Q: What does LDA give for the (001) facet of tetragonal HfMgSb (#129) (22.0 Å thick film) (remark: doubtful: it includes the strain energy of another functional's geometry)?
A: The γ<sub>surf</sub> is 0.7 J/m².

Task: estimate the r²SCAN+rVV10 result for the (101) facet of tetragonal Ba<sub>3</sub>Lu<sub>2</sub>O<sub>6</sub> (#139) (8.4 Å thick film).
Answer: γ<sub>surf</sub> 0.9 J/m²

Task: estimate the r2SCAN result for the (101) facet of tetragonal C3A (#139) (3.6 Å thick film).
Answer: γ<sub>surf</sub> 1.1 J/m²

Q: What does optB88-vdW give for the (11-20) surface of La3N2S (P-3m1) (3.8 Å film) (remark: doubtful: it includes the strain energy of another functional's geometry)?
A: The γ<sub>surf</sub> is 1.0 J/m².

Q: What does LDA give for the (101) surface of Sc5Ni4Zn (P4/mmm) (12.4 Å film) (remark: doubtful: it includes the strain energy of another functional's geometry)?
A: The γ<sub>surf</sub> is 2.0 J/m².

Task: estimate the CHGNet 0.3.0 (machine-learned potential) result for the (010) facet of wolframite-type magnesium molybdate (17.1 Å thick film).
Answer: γ<sub>surf</sub> 0.3 J/m²

Task: estimate the PBEsol result for the (010) facet of monoclinic InNTi<sub>3</sub> (#12) (4.1 Å thick film).
Answer: γ<sub>surf</sub> 1.8 J/m²

Q: What does r²SCAN+SOC give for the (110) surface of HgSnBi2 (Fm-3m) (5.4 Å film) (remark: doubtful: it includes the strain energy of another functional's geometry)?
A: The γ<sub>surf</sub> is 0.2 J/m².

Task: estimate the vdW-DF3-opt1 result for the (100) facet of orthorhombic AuCs<sub>3</sub>Ge<sub>4</sub> (#59) (17.8 Å thick film) (remark: doubtful: it includes the strain energy of another functional's geometry).
Answer: γ<sub>surf</sub> 0.3 J/m²

Task: estimate the PBEsol result for the (110) surface of ScPdNiGa (F-43m) (6.5 Å film).
Answer: γ<sub>surf</sub> 1.4 J/m²

Q: What does MACE-MPA-0 (machine-learned potential) give for the (010) surface of Pd4CuSn (C2/m) (12.9 Å film)?
A: The γ<sub>surf</sub> is 1.3 J/m².

Task: estimate the PBEsol+D3 result for the (010) facet of monoclinic CdS<sub>2</sub>Zn (#8) (9.8 Å thick film) (remark: doubtful: it includes the strain energy of another functional's geometry).
Answer: γ<sub>surf</sub> 0.7 J/m²

Task: estimate the r2SCAN result for the (101) facet of tetragonal MnRh<sub>4</sub>Ti<sub>5</sub> (#123) (8.7 Å thick film) (remark: doubtful).
Answer: γ<sub>surf</sub> 2.4 J/m²

Q: What does LDA give for the (010) facet of monoclinic Au<sub>3</sub>O<sub>4</sub> (#14) (13.6 Å thick film) (remark: doubtful: it includes the strain energy of another functional's geometry)?
A: The γ<sub>surf</sub> is 1.1 J/m².

Task: estimate the LDA result for the (100) facet of tetragonal Al<sub>2</sub>InZn<sub>2</sub> (#139) (4.0 Å thick film) (remark: doubtful: it includes the strain energy of another functional's geometry).
Answer: γ<sub>surf</sub> 1.0 J/m²

Q: What does r2SCAN give for the (11-20) facet of rhombohedral GaO<sub>2</sub>Pd (#166) (5.9 Å thick film)?
A: The γ<sub>surf</sub> is 1.4 J/m².